compound	case	theory	remark	total ionization cross section at an incident electron energy of 50 eV [Å²]	total ionization cross section at an incident electron energy of 70 eV [Å²]	total ionization cross section at an incident electron energy of 100 eV [Å²]	total ionization cross section at an incident electron energy of 200 eV [Å²]	total ionization cross section at an incident electron energy of 500 eV [Å²]	total ionization cross section at an incident electron energy of 1000 eV [Å²]
gaseous GeH2(PMe3)	name: dihydrido(trimethylphosphine)germanium	binary-encounter-Bethe (BEB) theory on G0W0 levels//ωB97X-D3(BJ)	not checked against measurements	18.5	18.7	17.5	13.1	7.35	4.37
gaseous P(iPr)3	name: triisopropylphosphine	binary-encounter-Bethe (BEB) theory on Hartree-Fock orbitals with an ωB97M-V threshold	not checked against measurements	26.4	27.8	26.9	21.1	12.2	7.37
gaseous Co(CO)(NO)(PMe3)	name: carbonyl(nitrosyl)(trimethylphosphine)cobalt	binary-encounter-Bethe (BEB) theory on G0W0 levels//ωB97X-D3(BJ)	not checked against measurements; spin-contaminated	21.7	23.6	23.6	19.8	12.3	7.66
gaseous Ag(N2)	name: (dinitrogen)silver	binary-encounter-Bethe (BEB) theory on G0W0 levels//ωB97X-D3(BJ)	not checked against measurements	8.38	8.91	8.87	7.46	4.66	2.90
gaseous AlMe(NH2)	name: amido(methyl)aluminium	binary-encounter-Bethe (BEB) theory on G0W0 levels//ωB97X-D3(BJ)	not checked against measurements	9.53	9.71	9.17	6.98	3.97	2.38
gaseous Hf(SiMe3)(OMe)3	name: trimethoxo(trimethylsilyl)hafnium	binary-encounter-Bethe (BEB) theory on G0W0 levels//ωB97X-D3(BJ)	not checked against measurements	32.1	33.7	32.7	25.9	15.2	9.20
gaseous SnH2Ph	name: dihydrido(phenyl)tin	binary-encounter-Bethe (BEB) theory on G0W0 levels//ωB97X-D3(BJ)	not checked against measurements	18.9	19.3	18.3	14.0	7.99	4.79
gaseous Ru(CO)3	name: tricarbonylruthenium	binary-encounter-Bethe (BEB) theory on G0W0 levels//ωB97X-D3(BJ)	not checked against measurements	14.3	15.5	15.6	13.0	8.01	4.95